First-principles data

crystal & symmetry & system & theory & remark & result \\
\hline
wurtzite CdS & P63mc & Ru on Cd's site & HSE06 hybrid DFT & - & maximum stable charge state, q$_{max}$ 2 e; lower end of the stable charge-state range 0.00 e \\
zinc-blende gallium arsenide & #216 & As vacancy, charge -1, atom: Ga with 4 As at 2.44 to 2.47 Å, 4.8 Å from the defect & r2SCAN ΔSCF & such values missed their lab check, which had only other elements; one k-point can split like atoms by about 0.3 eV & Ga 2p core-level shift (CLS) referenced to the ideal bulk crystal -0.31 eV; initial-state Ga 2p binding-energy shift with respect to the pristine crystal -0.29 eV; core-hole screening component of the gallium 2p XPS chemical shift vs. the defect-free crystal -0.02 eV \\
amorphous Al$_{2}$O$_{3}$ network & - & reaction Al-O + H2O → Al-OH + H-O of one molecule with one Al-O bond, single 1.72 Å bond picked for low TS energy, attacked Al 4-fold coordinated by O, leaving O 3-fold coordinated by Al with its other bonds at 127° and 148° to this one & transition-state theory on r2SCAN+rVV10 & not checked against measurements; a learned potential made the glass; other bonds change too; the search is unsure in glasses with a metal; the attacked bond doesn't fully break; includes a lasting rearrangement of the glass; a higher saddle may lie on the way; no tunnelling or back reaction & log₁₀ k$_{eff}$ (effective rate per bond in s⁻¹, equilibrium with 1 bar gas, 400 °C) 7.3; log₁₀ k$_{eff}$ (effective rate per bond in s⁻¹, equilibrium with 1 bar gas, 900 °C) 6.2 \\
methyl-functionalized amorphous SiO$_{2}$ (model of SiOCH) with 2.8 Si-CH$_{3}$/nm² and 1.4 OH/nm² & - & reaction OH* + imidazole → N2C3H3* + H2O, lateral cell area 1.45 nm², under 10 Pa of gas & transition-state theory on optB88-vdW//r2SCAN+rVV10 & r2SCAN+rVV10 missed its lab check on sticking probabilities; one patch of a glass that a learned potential made; the slab may have a lower form & Arrhenius activation energy for reaction from the adsorbed state (250 °C) 2.36 eV; base-10 logarithm of the unimolecular rate constant from the adsorbed state in s⁻¹ at 250 °C -9.8; log10 of the rate constant of the reverse reaction in s⁻¹ at 250 °C -1.7; log10 of the probability of reaction per gas-surface collision at 250 °C -16.7 \\
dimerized Si$_{0.5}$Ge$_{0.5}$(100)-(2×1) with all dimer atoms singly capped by hydrogen & - & etch step (*Si)SiH3 + *Ge-H → *Si + *Ge + SiH4(g) (SiH4 leaving, with a neighbour's H; once the site has reacted with 2 H2), at the Si initially coordinated to three H (1.48, 1.48, 1.49 Å) and one Si (2.35 Å), cleavage of its 2.35 Å bond, 1.22 nm² surface cell & rev-vdW-DF2//r2SCAN+rVV10 & r2SCAN+rVV10 missed its lab check on barriers; one random arrangement of the alloy & activation barrier 1.43 eV \\
first transition state in the aqueous cleavage of the Si-O bond of SiF3-OAs(OH)2 (a cluster model of arsenic-doped oxide) by HF2⁻ & - & 3 further explicit waters, etchant at 1 mol/L, associative path; at this point: Si-O forms and H transfer & B3LYP-D4/C-PCM & - & silicon–oxygen separation along the bond to the leaving group 1.584 Å; modulus of the imaginary frequency ω$_{i}$ 45 1/cm; d(Si–O) of the forming bond 2.699 Å; bond angle between the attacking and departing groups 79 degrees \\
W(110) (clean surface) & - & (cyclopentadienyl)tris(dimethylamido)hafnium adsorbed on a full inhibitor layer of pyridine (bound by pyridine → C5H4N* + ½ H2; 4.7 per nm²), 1.48 nm² supercell & transition-state theory on optB88-vdW//r2SCAN+rVV10 & not checked against measurements; with estimated vibrations & log10 of the first-order rate constant for molecular desorption in s⁻¹ at 150 °C 10.0; log10 of the first-order rate constant for molecular desorption in s⁻¹ at 250 °C 11.8; log10 of the first-order rate constant for molecular desorption in s⁻¹ at 350 °C 12.9 \\
amorphous phase of In-Ga-Zn-O with 2:2:1 cation stoichiometry & - & O atom (bonded to 1 In and 3 Ga at 1.86 to 2.29 Å), undefected host, quenched structure no. 1 & HSE06 on r2SCAN geometries & such values missed their lab check; a learned potential made the glass & ¹⁷O quadrupole coupling constant (C_Q) -1.74 MHz \\
In at the Cu(111)/β-Si$_{3}$N$_{4}$(0001) coincidence interface & - & 1 solute per 0.50 nm², 9:1 surface unit cell match, twist angle 0°, Si$_{3}$N$_{4}$ strain -0.3% and -0.3% & r2SCAN meta-GGA & this method missed its lab check; an idealized interface, with no sites tried inside the Si3N4; the conductor would break within itself first; the fracture surfaces are metastable; includes a transfer of charge that parted faces wouldn't have & Δ(2γ_int) per solute atom in the Rice-Wang model, solute on the Si$_{3}$N$_{4}$ fracture surface (negative = embrittling) -0.49 eV; solute-induced change in the work of separation per unit area, with the solute left on the Si$_{3}$N$_{4}$ fracture surface -0.16 J/m2 \\
the gas-phase reaction Al(Me-amd)(C2H5)2 → AlH(Me-amd)(C2H5) + C2H4 & - & Me-amd: N,N'-dimethylacetamidinate & rev-vdW-DF2//PBE0-D3(BJ) & the same calculation in ωB97M-V missed its lab check on main-group barriers & ΔH‡(298 K), single step 179.7 kJ/mol \\
bare Ru(0001) & - & etch step NF3(g) → F (on 2 Ru) + 2 F (each on 3 Ru) + N (on 1 Ru) (NF3 breaking its N-F bond), 1.01 nm² cell & RPBE//r2SCAN+rVV10 & not checked against measurements & activation energy from the adsorbed state -0.01 eV; transition-state energy vs. reactants at infinite separation 0.24 eV; energy barrier for the back reaction 5.90 eV; effective barrier, defined as the largest rise from any state to a later state 0.25 eV \\
beta-silicon nitride & #176 & S incorporated on the N sublattice, most stable configuration of each charge state & DD-r2SCAN & a doubtful state; not checked against measurements & minimum principal component of the elastic dipole tensor, charge state -1, Fermi level at the valence band maximum (positive for expansion) 6.9 eV; P$_{2}$ (principal elastic dipole components ordered P$_{1}$ ≤ P$_{2}$ ≤ P$_{3}$, positive = expansive), q = -1, E$_{F}$ = E$_{VBM}$ 15.8 eV; highest principal component of the elastic dipole tensor, P$_{max}$ (charge state -1, Fermi level at the valence band maximum, positive for expansion of the host) 26.8 eV \\
In$_{0.5}$Ga$_{0.5}$P(001) 2×2 surface with spectator H adatoms away from the reaction site & - & reaction CH3* → CH3(g) (desorption of a radical) at a surface P atom, one H on each dimer, a neighbouring P bears H, 1.28 nm² cell & r2SCAN+rVV10 & not checked against measurements; one random arrangement of the alloy & desorption energy 3.00 eV \\
SiN(C(CH$_{3}$)(NCH$_{3}$))(CH$_{3}$)(ads) on Ni$_{2}$Si(100) with Ni surface termination (δ phase, axis convention b < a < c) & - & - & optB88-vdW//rev-vdW-DF2 & the same calculation in rev-vdW-DF2 missed its lab check; the surface itself rearranges & energy of formation from CH$_{4}$(g), NH$_{3}$(g), SiH$_{4}$(g) and H$_{2}$(g) 2.06 eV \\
pair of neutral Y and Cs atoms in vacuum & - & lowest electronic state found, classical scattering, repulsive part of the potential, vs. center-of-mass energy & scalar-relativistic MP2 & not checked against measurements; less sure, as one determinant describes the pair poorly & transport cross-section σ$_{tr}$ at E = 100 eV 6.09 Å²; transport cross-section σ$_{tr}$ at E = 300 eV 3.67 Å²; transport cross-section σ$_{tr}$ at E = 1000 eV 1.93 Å²; transport cross-section σ$_{tr}$ at E = 3000 eV 1.03 Å² \\
amorphous InGaZnO$_{4}$ generated with a cooling rate of 270 K/ps & - & O atom (of a hydroxyl; neighbours Ga at 1.87 Å (which has 4 O), Zn at 2.09 Å (5 O), Ga at 2.29 Å (5 O); H at 0.980 Å; 0.98 Å from the defect) at interstitial H (charge -1; as a hydroxyl; nearest metals Ga at 2.3 Å, Ga at 2.3 Å, Zn at 2.4 Å, Zn at 2.5 Å and In at 3.2 Å) & LAK ΔSCF on r2SCAN geometries & a learned potential made the glass; metals trap two of the electrons, and in HSE06 such forms are almost never as stable as charge +1; includes a lasting rearrangement of the glass; without the cell's charged background, about 0.2 eV higher per unit of positive charge & oxygen 1s core-level binding energy minus its mean value in the film without defects 1.77 eV \\
one Rh atom on free-standing monolayer 1H-WS2 with one S vacancy in the upper face & - & - & r2SCAN+rVV10 & this method missed its lab check & binding energy at the most stable site, relative to the free atom (positive = bound) 4.77 eV; E$_{TS}$ (through-sheet penetration, free atom = 0) 0.88 eV; energy relative to bulk Rh at its deepest site 1.01 eV; energy at the through-sheet saddle point with respect to bulk rhodium 6.67 eV; ΔE$_{min}$ (ref. adatom on pristine sheet) -2.10 eV; transition-state energy of through-layer migration, adatom on the pristine layer as reference 3.55 eV \\
pristine NiSi(010) in the Pnma setting with b as the smallest lattice parameter & - & N atom (bonded to 2 H and N, and to Si of the surface) of intact adsorbed N2H4, at a coverage of 0.89/nm² & r2SCAN+rVV10 & the thin slab distorts; the surface is metastable, as it has a lower form; at best metastable, as a reacted form is lower & shortest N-H bond distance 1.02 Å; longest N-H bond distance 1.03 Å; nitrogen–nitrogen bond length 1.46 Å; length of the N-Si bond to the substrate 1.94 Å; perpendicular height above the outermost heavy atom of the adsorbate-free substrate 1.8 Å \\
decomposition of COOH* to CO$_{2}$* and H* on the Sc/Si-terminated (010) surface of ScSi indexed with c < a < b & - & - & r2SCAN+rVV10//rev-vdW-DF2 & the same calculation in rev-vdW-DF2 missed its lab check; the program warned about an electronic state & activation energy (E$_{a}$) relative to the adsorbed reactant state 0.97 eV \\
Be_i in a-SiCN:H ([H] = 39 at.%) & - & q = +1 e, Fermi level in mid-gap, arithmetic mean over the global-minimum sites of the cells & PBEsol on r2SCAN geometries & not checked against measurements; the glass is a bond-switching model; charge or spin leaves the guest in some cells & insertion energy relative to bulk Be 1.39 eV; solution energy referenced to the isolated Be atom -2.59 eV \\
Y-substituted wurtzite Al$_{0.67}$Sc$_{0.33}$N (16.7% cation-site substitution) & - & film orientation (0001), +1% biaxial strain, Al$_{24}$Sc$_{16}$Y$_{8}$N$_{48}$ simulation cell, one quasi-random structure & DFT (PBEsol) & not checked against measurements & v$_{L}$ along c at constant D 7.46 km s⁻¹ \\
4H-SiC(0001), with one H on each top Si atom, after adsorbing 1.0 O per nm² & - & reaction O(g) → O(surface), 0.98 nm² cell & r2SCAN+rVV10 & this method missed its lab check on metals; on the hexagonally stacked one of this polytype's two terraces & mean ΔE$_{rxn}$ from zero up to this coverage -6.29 eV \\
wurtzite AlN & P63mc & Ga on Al's site, neutral, 1e20 defects/cm³, 300 K, relaxation-time approximation & PBEsol (partly with r2SCAN force constants) + T-matrix and Boltzmann transport & the same calculation in r2SCAN missed its lab check & frequency at which the cumulative κ$_{L}$ reaches 50% of its total 3.6 THz; phonon MFP at 50% thermal conductivity accumulation 310 nm \\
wurtzite polymorph of GaN & - & (0001) film, -2% biaxial strain, homogeneous polarization switching via the h-BN-like structure & DFT-LDA & the same calculation in r2SCAN+rVV10 missed its lab check; real films switch at far lower fields & intrinsic coercive field from the maximum slope of the switching path, forward 55.9 MV/cm; backward intrinsic coercive field (maximum-slope estimate from the switching path) 55.9 MV/cm \\
clean TiN(100) surface & - & inhibitor layer of pivalic acid (bound by tBuCOOH → C5H9O2* + ½ H2), 1.78 nm² supercell & RPBE//r2SCAN+rVV10 & r2SCAN+rVV10 missed its lab check on layers' densities and losses; its electronic state is in doubt & reaction energy per added molecule from 3.4 to 3.9 per nm² 2.43 eV; reaction energy per added molecule from 3.9 to 4.5 per nm² 3.94 eV \\
amorphous In-Ga-Zn oxide (In:Ga:Zn = 4:1:1) & - & O atom (bonded to 3 In and 1 Zn; 2.44 Å from the defect) at an O vacancy (charge +2; the missing O was bonded to 3 In and 1 Zn; nearest metals In at 2.4 Å, In at 2.6 Å, Zn at 2.6 Å, In at 2.7 Å and In at 3.3 Å) & r2SCAN meta-GGA & such values missed their lab check; a learned potential made the glass & ¹⁷O quadrupole coupling constant (C_Q) 2.29 MHz; asymmetry parameter η of the electric field gradient tensor 0.83 \\
reaction Al(C2H5)2(Cp)* → Al(C2H5)(Cp)* + C2H5* on Al-terminated γ-TiAl(110) & - & - & r2SCAN+rVV10//rev-vdW-DF2 & the same calculation in rev-vdW-DF2 missed its lab check; no saddle was found on the path; the slab's lower magnetic state isn't used & maximum energy along the proposed reaction path, relative to the adsorbed reactant 0.01 eV; apparent activation energy along the proposed path, relative to the reactant in the gas phase -1.30 eV \\
polar orthorhombic Hf$_{0.5}$Zr$_{0.5}$O$_{2}$ whose cation sites are 12.5% Gd and 6.25% Ge, with 3.12% of the O sites vacant to compensate & - & no applied stress, random alloy modelled by one Hf$_{13}$Zr$_{13}$Gd$_{4}$Ge$_{2}$O$_{62}$ SQS, single-domain, axis convention: 1 the longest axis, 3 parallel to P on the fluorite-referenced branch & r2SCAN meta-GGA & not checked against measurements & piezoelectric constant e$_{33}$ -0.55 C m⁻²; piezoelectric constant e$_{31}$ -0.34 C m⁻²; piezoelectric constant e$_{32}$ -0.69 C m⁻²; piezoelectric constant e$_{15}$ 0.24 C m⁻²; piezoelectric constant e$_{24}$ 0.96 C m⁻² \\
Ni$_{2}$ScSi$_{2}$ & #139 & (100) surface orientation, [010] transport direction, no grain boundaries, purely diffuse surface scattering & r2SCAN + a Boltzmann size-effect model & not checked against measurements; its bulk resistivity comes from a calculation that missed its lab check & ρ(295 K) of a square wire, w = h = 5 nm 47.6 μΩ·cm; ρ(295 K) of a square wire, w = h = 10 nm 33.7 μΩ·cm; ρ(295 K) of a square wire, w = h = 20 nm 26.9 μΩ·cm \\
diamond cubic silicon & #227 & interstitial Zn (Zn$_\text{i}$) diffusion, path: the lowest for long-range travel, charge 0 & HSE06 hybrid DFT & the same calculation in r2SCAN missed its lab check & migration volume (positive if pressure raises the barrier) 1.6 Å3; slope of migration energy vs. tensile biaxial strain in the (001) plane -12 meV/%; minimum strain derivative of the migration barrier over orientations, uniaxial stress along [110] (tensile strain positive) -63 meV/%; maximum strain derivative of the migration barrier over orientations, uniaxial stress along [110] (tensile strain positive) 52 meV/% \\
Si/Ni(111) adlayer system with atomic Si & - & surface cell area 0.85 nm² & optB88-vdW//rev-vdW-DF2 & not checked against measurements; at best metastable in rev-vdW-DF2 & average formation energy per adsorbate with respect to SiH$_{4}$ and H$_{2}$ gases, 15.3 adsorbates/nm² -0.66 eV; average formation energy per adsorbate with respect to SiH$_{4}$ and H$_{2}$ gases, 16.5 adsorbates/nm² -0.53 eV \\
amorphous HfO$_{2}$ with 6.7×10¹⁴ OH/cm² & - & reaction O-[C3H7Cl2Si]* + Hf(NMe2)4 → O-Hf(NMe2)3* + [C3H7Cl2Si]NMe2* (Hf(NMe2)4 = tetrakis(dimethylamido)hafnium) at a full inhibitor layer of trichloro(propyl)silane (bound by Si(nPr)Cl3 + H* → SiC3H7Cl2* + HCl; 2.5 per nm²), lateral cell area 1.19 nm², under 10 Pa of gas & transition-state theory on ωB97M-V//r2SCAN+rVV10 & not checked against measurements; one patch of a glass that a learned potential made; other bonds change too; with estimated vibrations & log10 of the net rate per site in s⁻¹ at 150 °C, ignoring competing reactions -24.5; log10 of the net rate per site in s⁻¹ at 250 °C, ignoring competing reactions -21.1; log10 of the net rate per site in s⁻¹ at 350 °C, ignoring competing reactions -19.1 \\